Computed values

mBEEF gives Nb₆MoCo (Pmmm) a N(E) within ~0.2 eV of EF of 0.749 states/eV per atom. DFT-r2SCAN predicts that Zr₄HfC₄ (I4/m) has a N(E) within ~0.2 eV of EF of 0.248 states/eV per atom. rVV10 predicts that molybdenum ditelluride (MoTe₂) (C2/m) has a N(E) within ~0.2 eV of EF of 0.350 states/eV per atom, an arithmetic mean of the Voigt and Reuss shear moduli of 16.36 GPa, a VRH-averaged elastic modulus E of 43.28 GPa and a Hill-averaged Poisson ratio of 0.323. DFT-HSE06 gives Zr₂Mn₆B (Fm3̄m) (FM configuration) a N(E) within ~0.2 eV of EF of 0.216 states/eV per atom, a near-EF spin polarization of 36.72 % and a largest local spin magnetic moment μ_spin of 3.318 μ_B. rSCAN gives NiAl₂ (C2/m) (+0.75% biaxial strain parallel to (100)) a N(E) within ~0.2 eV of EF of 0.371 states/eV per atom. DFT-r2SCAN predicts that NbW4Mo2 (Cm) has a N(E) within ~0.2 eV of EF of 0.384 states/eV per atom. HSE03 predicts that Sc₂AsSb (R3̄m) has a N(E) within ~0.2 eV of EF of 0.133 states/eV per atom. DFT-HSE06 predicts that ScAgGa (P6̄m2) has a N(E) within ~0.2 eV of EF of 0.409 states/eV per atom and an average Fermi velocity of 7.728 10⁵ m/s. DFT-PBEsol predicts that TiMnFe₄ (F4̄3m) (shear strain of +1.12% between the [001] and [110] directions) has a N(E) within ~0.2 eV of EF of 0.850 states/eV per atom, a near-EF spin polarization of 16.39 %, a largest local spin magnetic moment μ_spin of 3.185 μ_B, a strain-induced change in total energy of 0.531 meV per atom and a shear stress of 1.257 GPa. DFT-PBEsol predicts that Mo₂Mn₂FeCoGa₂ (P4̄m2) has a N(E) within ~0.2 eV of EF of 0.823 states/eV per atom. DFT-HSE06 gives β-niobium subcarbide (P3̄1m) (uniaxial [112̄0] strain of -3%) a N(E) within ~0.2 eV of EF of 0.307 states/eV per atom. WC gives Tl₂AsBi (I4̄2d) a N(E) within ~0.2 eV of EF of 0.174 states/eV per atom.